DFT results

With PBEsol, we obtain for the (100) surface plane of Ni3Fe (space group #59) (6.0 Å film) a surface energy per unit area of 2.4 J m-2. With LDA, we obtain for the (111) surface plane of Mg3Cd (space group #221) (10.0 Å film) a surface energy per unit area of 0.6 J m-2. With r²SCAN, we obtain for the (110) surface of RhAl3 (space group P4/mmm) (6.0 Å film) (remark: doubtful: it includes the strain energy of another functional's geometry) a surface energy per unit area of 1.6 J m-2. With LDA, we obtain for the (110) surface plane of molybdenum tetraboride (space group #71) (7.6 Å film) (remark: doubtful: it includes the strain energy of another functional's geometry) a surface energy per unit area of 2.4 J m-2. With PBE+D3(BJ), we obtain for the (010) surface plane of InGa2AlP4 (space group #8) (9.9 Å film) (remark: doubtful: it includes the strain energy of another functional's geometry) a surface energy per unit area of 1.0 J m-2. Calculations on the (100) surface plane of IrNiGe2 (space group #31) (3.6 Å film) with r²SCAN (remark: doubtful: it includes the strain energy of another functional's geometry) yield a surface energy per unit area of 1.3 J m-2. Calculations on the (11-20) surface of In2NP (space group P3m1) (3.9 Å film) with PBE yield a surface energy per unit area of 0.4 J m-2. Calculations on the (0001) surface of hcp Ag (space group P63/mmc) (7.2 Å film) with PBE yield a surface energy per unit area of 0.8 J m-2. Experimentally, Ag (Fm-3m) has a mean surface energy of 1.14 J/m² (crystal-vapor).